Simulation summary

Task: estimate the r2SCAN meta-GGA result for a Bi(Se) center (site 9 of 9) in Ta4MoSSe9 [Cm] (site fraction 1/27) (remark: doubtful: it includes the strain energy of another functional's geometry).
Answer: substitution energy 2.20 eV

Task: estimate the DFT (PBEsol) result for an O(Si) center in C40 chromium disilicide (site fraction 1/18).
Answer: substitution energy 1.60 eV

Q: What does AM05 give for Au substituting for Ge (site 1 of 2) in Ge [P43212] (1 in 48) (remark: doubtful: it includes the strain energy of another functional's geometry)?
A: The substitution energy is 1.07 eV.

Q: What does PET-OMat-S (machine-learned potential) give for a Pb(Al) center in Zr6AlC4 [P2_1/m] (site fraction 1/4)?
A: The substitution energy is 0.49 eV.

Task: estimate the DFT (PBEsol) result for an Au(K) center in KLaO2 [P6_3/mmc] (site fraction 1/8).
Answer: substitution energy 2.73 eV

Q: What does r2SCAN meta-GGA give for Mg substituting for Mo (12-fold site) in Mo3B2 [P4/mbm] (1 in 18) (remark: doubtful)?
A: The substitution energy is 0.25 eV.

Task: estimate the HSE06 hybrid DFT result for Nb substituting for Ta in Ti3TaIn2C2 [P3m1] (1 in 4) (remark: doubtful: it includes the strain energy of another functional's geometry).
Answer: substitution energy -0.06 eV

Task: estimate the r2SCAN+D3(BJ)-ATM result for a Cd(Mg) center (site 2 of 2) in Mg5Zn3O8 [I4/mmm] (site fraction 1/10).
Answer: substitution energy 4.30 eV

Q: What does DFT (PBEsol) give for a Bi(Si) center in α-iron disilicide (site fraction 1/16)?
A: The substitution energy is 3.56 eV.

Q: What does PET-OMat-S (machine-learned potential) give for a Zr(Ta) center in TaNb2Al [P4/mmm] (site fraction 1/8)?
A: The substitution energy is 0.33 eV.

Task: estimate the r2SCAN+rVV10 result for a Mn(Mo) center in TaMo2 [I4/mmm] (site fraction 1/18) (remark: doubtful).
Answer: substitution energy 0.87 eV

Task: estimate the r2SCAN+D3(BJ) result for Pd substituting for Cu in stannite Cu2HgSiTe4 [I-42m] (1 in 8).
Answer: substitution energy 0.29 eV

Q: What does HSE06 hybrid DFT give for Ta substituting for Hf in Hf2CrB6 [P-31m] (1 in 6)?
A: The substitution energy is 0.35 eV.

Task: estimate the PET-MAD-S 1.6 (machine-learned potential) result for a B(C) center in SnSi3CGe3 [Pmm2] (site fraction 1/4).
Answer: substitution energy -1.14 eV

Q: What does HSE06 hybrid DFT give for a Cr(Fe) center in Fe2PtPdSi2 [P4mm] (site fraction 1/8) (remark: doubtful: the cell isn't fully relaxed)?
A: The substitution energy is 0.05 eV.

Task: estimate the DFT-LDA result for a P(S) center (site 3 of 3) in Sn4S3Se3Te2 [Pm] (site fraction 1/6) (remark: doubtful: it includes the strain energy of another functional's geometry).
Answer: substitution energy 1.29 eV

Task: estimate the PET-OMat-S (machine-learned potential) result for Hf substituting for Ca in CaPtAl [P4/nmm] (1 in 8).
Answer: substitution energy 0.74 eV

Task: estimate the HSE06 hybrid DFT result for a Ti(Hf) center in CuBiHfS4 [Imma] (site fraction 1/4).
Answer: substitution energy 1.07 eV

Q: What does PET-OMat-S (machine-learned potential) give for a Ga(Cu) center in Ti2Pt2NiCuAl2 [P-4m2] (site fraction 1/4)?
A: The substitution energy is 0.25 eV.

Q: What does DFT (PBEsol) give for a Ge(P) center (next to 4 In) in In4AlP4Sb [I-4m2] (site fraction 1/12)?
A: The substitution energy is 0.98 eV.

Q: What does vdW-DF2 give for Ru substituting for Ir (site 3 of 4) in V2IrCoGe2 [Pm] (1 in 8) (remark: doubtful: it includes the strain energy of another functional's geometry)?
A: The substitution energy is 1.03 eV.

Task: estimate the r2SCAN meta-GGA result for a Cl(N) center (next to 2 Hf, 1 Nb and 3 Zr) in HfZr2NbN4 [P2/m] (site fraction 1/16) (remark: doubtful: two programs disagree under PBEsol).
Answer: substitution energy 4.28 eV

Task: estimate the HSE06+D3(BJ) result for Sb substituting for Te (site 2 of 3) in Mo4S2Se3Te3 [P1] (1 in 6) (remark: doubtful: it includes the strain energy of another functional's geometry).
Answer: substitution energy 1.26 eV

Q: What does SCAN give for an Au(In) center in rhombohedral indium(III) oxide (site fraction 1/12) (remark: doubtful: it includes the strain energy of another functional's geometry)?
A: The substitution energy is 5.53 eV.

Task: estimate the PET-MAD-S 1.6 (machine-learned potential) result for a Zn(Ge) center in LaRh6Ge3As [P-6m2] (site fraction 1/9).
Answer: substitution energy 0.95 eV

Task: estimate the DFT-LDA result for an Au(Cu) center (site 2 of 2) in Cu3Zn [I4/mmm] (site fraction 1/24) (remark: doubtful: it includes the strain energy of another functional's geometry).
Answer: substitution energy -0.01 eV

Q: What does MACE-MPA-0 (machine-learned potential) give for a Li(Sn) center in Ag2SnTiS4 [Pmn2_1] (site fraction 1/4)?
A: The substitution energy is -1.57 eV.

Q: What does r2SCAN meta-GGA give for a Ge(V) center in D022 vanadium trialuminide (site fraction 1/9)?
A: The substitution energy is 3.71 eV.

Q: What does N12 give for a Pb(Cd) center (site 1 of 3) in Cd4S3Se [Pmn2_1] (site fraction 1/16) (remark: doubtful: it includes the strain energy of another functional's geometry)?
A: The substitution energy is 0.73 eV.

Task: estimate the HSE06 hybrid DFT result for C substituting for N (site 2 of 7) in YSc5AlN7 [Cm] (1 in 14) (remark: doubtful: it includes the strain energy of another functional's geometry).
Answer: substitution energy 3.99 eV

Task: estimate the rVV10 result for a Ti(Bi) center (next to 6 Te) in Bi2Sb4Se3Te6 [P3m1] (site fraction 1/6).
Answer: substitution energy -0.71 eV

Task: estimate the r2SCAN meta-GGA result for a Rh(Sn) center in pyrite-type tin dioxide (site fraction 1/16).
Answer: substitution energy 3.56 eV